Calculated properties

According to transition-state theory on rev-vdW-DF2//r2SCAN+rVV10, the reaction RuO4 → RuO3* + O* at a full inhibitor layer of benzenethiol (bound by PhSH → C6H5S* + ½ H2; 2.8 per nm²), less one molecule per cell, on clean (100)-oriented TiN surface (1.78 nm² slab cell, gas phase at 10 Pa) (remark: not checked against measurements; from a constrained structure, not a true saddle; other bonds change too; the inhibitors move aside, over an unknown barrier; with estimated vibrations) has a log10(k_−1/s⁻¹) for the reverse step at 250 °C of 8.6.

According to r2SCAN, off-center F_Si in SiTi (space group No. 62) has an Ω_rel (supercell size: 192 sites) of 0.2 Å3, a separation between the defect atom and its nearest Ti neighbour of 1.95 Å, a F defect-atom offset from the site center, Δr of 0.89 Å and a net atomic charge of the F defect atom from Bader analysis of -0.85 e.

According to DD-PBE0 on r2SCAN+rVV10 geometries, Hf₂O₇Sr₃ (space group No. 36) has a calculated electronic band gap of 6.5 eV.

According to a collision-limit estimate on ωB97M-V//PBE0-D3(BJ), the gas-phase reaction [Mg(CF3)2]2 → 2 Mg(CF3)2 (remark: not checked against measurements; a species has a lower, rearranged form) has a log₁₀ of the upper-bound high-pressure-limit rate coefficient in s⁻¹ at 200 °C of -2.1, a log₁₀ of the upper-bound high-pressure-limit rate coefficient in s⁻¹ at 300 °C of 1.5 and a log₁₀ of the upper-bound high-pressure-limit rate coefficient in s⁻¹ at 400 °C of 4.1.

At the LAK level, ZrPtSi (space group Pnma) (r2SCAN structure, axes b < a < c) shows a G/A (ballistic) across (111) of 0.0598 ×10¹⁵ S/m².

At the LDA level, polar orthorhombic (Pca21) Hf0.5Zr0.5O2 with Se on 3.12% of the anion sites (stress-free, Hf₁₆Zr₁₆O₆₂Se₂ SQS supercell, one configuration) (remark: not checked against measurements) shows a Hill average of the bulk modulus, K_H of 216 GPa and a G_H of 93 GPa.

According to LAK, C40 NbSi2 (space group P6222) (remark: not checked against measurements) has a ρλ along the a axis at constant λ of 20.0 ×10⁻¹⁶ Ω m², a ρ₀λ product along c (constant mean free path approximation) of 20.5 ×10⁻¹⁶ Ω m² and a (ρ₀λ)_avg, average over transport directions, constant mean free path of 20.2 ×10⁻¹⁶ Ω m².

According to r2SCAN-D4//ωB97X-D3(BJ), H⁺ fragment ion production via e⁻ + AlH₂(SH) → AlH(SH) + H⁺ + 2e⁻ in the gas phase (remark: not checked against measurements) has a reaction threshold energy from thermochemistry at 0 K of 16.98 eV.

At the rev-vdW-DF2 level, substitutional Ti on one Al site 5.4 Å below the Al-terminated Al₃Ti(110) surface shows a h_Ti above the clean-surface top atomic plane of -5.33 Å, a Ti displacement from the ideal lattice site of 0.03 Å, a shortest Ti–Al distance of 2.72 Å, a distance of the titanium atom from the nearest neighboring titanium atom of 2.85 Å, an AIM atomic charge q_Ti of 0.69 e and a maximum relaxation distance of any host atom of 0.05 Å.

According to DD-PBE0, interstitial O in a non-crystalline In-Ga-Zn mixed oxide (In:Ga:Zn = 10:1:1 by moles of metal) (peroxide site, bond lengths at q = 0: O(1)–Zn 2.00 Å, O(1)–In 2.14 Å, O(2)–In 2.17 and 2.41 Å) (remark: a learned potential made the glass; not checked against measurements, and a related check on crystals missed; a single hole may be bound too weakly; one site in one model; a lower form of another sort isn't counted) has a trap depth E_c − E_t (0/-) of 0.52 eV, a trap depth E_c − E_t (-/2-) of 1.25 eV, a trap level E_t − E_v (0/-) of 2.18 eV and a trap level E_t − E_v (-/2-) of 1.45 eV.

At the HSE06 level, an As-for-B substitution (AsB) in cubic BN (q = +2) (remark: from a small supercell, whose images affect the defect strongly) shows an interatomic separation r(As-N) for the 4 N atoms closest to As of 1.73 Å and a force constant k of the As–N stretch (4 nearest N atoms) of 28.7 eV/Å².

According to B2GP-PLYP-D3(BJ)//ωB97X-D3(BJ), the gas-phase dissociative ionization e⁻ + tBuCHO → (CH3)2CCHO + CH3⁺ + 2 e⁻ (parent molecule: 2,2-dimethylpropanal) (remark: this method's mean absolute error is over its lab check's limit) has a reaction threshold energy from thermochemistry at 0 K of 12.88 eV.